Simulation summary

rubidium–tungsten neutral-atom pair in isolation, state: lowest found, energy reference: free atoms | scalar-relativistic PBE0 (remark: not checked against measurements; lacks spin-orbit coupling, which matters here) | interaction energy ΔE_int at 1.1 Å 146.5 eV | interaction energy ΔE_int at 1.2 Å 96.14 eV | interaction energy ΔE_int at 1.3 Å 63.80 eV | interaction energy ΔE_int at 1.4 Å 42.66 eV | interaction energy ΔE_int at 1.5 Å 28.76 eV | interaction energy ΔE_int at 1.6 Å 19.32 eV
an adlayer of SiH3 on Si-terminated IrSi(011) (axes b < a < c), 1.57 nm² cell | optB88-vdW//rev-vdW-DF2 (remark: not checked against measurements; at best metastable in rev-vdW-DF2; lies above a mixture of thinner and denser layers in rev-vdW-DF2) | ΔE_f per adsorbate at 8.3 nm^-2 vs. SiH4(g) and H2(g), mean -0.66 eV
gaseous W(CO)5(SMe2) | ωB97M-V//PBE0-D3(BJ) | spin multiplicity 2S+1 of the electronic ground state 1
Ga2O3 in the amorphous state, Ga atom (bonded to 4 O; 3.42 Å from the defect) at an O vacancy (charge 0; the missing O was bonded to 3 Ga; nearest metals Ga at 1.4 Å, Ga at 1.6 Å, Ga at 2.1 Å, Ga at 3.0 Å and Ga at 3.4 Å) | r²SCAN (remark: not checked against measurements; a learned potential made the glass; with the core hole its sign may differ) | initial-state contribution to the Ga 1s binding energy shift from the average over Ga atoms in the defect-free film 0.30 eV | initial-state ΔBE(Ga 1s) vs. the same atom without the defect 0.17 eV
surface decomposition of AlH2* to AlH* + H* on the Al termination of θ-CuAl2(001) | r2SCAN+rVV10//rev-vdW-DF2 (remark: the same calculation in rev-vdW-DF2 missed its lab check; the saddle is mainly another motion than the bond's breaking) | forward barrier E_a,fwd, referenced to the adsorbed reactant 0.52 eV
cyclo[C(CH2CH3)CH2CH2CH2CH2CH]* → cyclo[C(CH2CH3)CH2CH2CH2CHCH]* + H* on Ru(10-11) | harmonic transition-state theory on RPBE//rev-vdW-DF2 (remark: the reactant is unbound in this method, so this means little) | log10 k_f(200 °C) in s⁻¹ 11.0 | log10 k_f(300 °C) in s⁻¹ 11.4 | log10 k_f(400 °C) in s⁻¹ 11.6
bixbyite In2O3 [Ia-3], Al on In's site next to interstitial H, charge +1, C1 symmetry, local vibrational mode: the 3rd highest of 4, a bend or wag of H across its bond to O | r²SCAN | KE(defect H)/KE(mode) 0.93 | squared amplitude of the normalised mass-weighted eigenvector on one O atom at a distance of 0.98 Å from the defect H 0.03 | tilt of the defect H atom's oscillation direction away from ⟨110⟩ 9 °
V_O near the a-Al2O3/bixbyite-In2O3(001) interface, in bixbyite In2O3, 2.4 Å from interface 1 | HSE06 (remark: one site in one model; shallow levels aren't counted) | thermodynamically stable charge state for all Fermi levels in the gap of bixbyite In2O3 2 e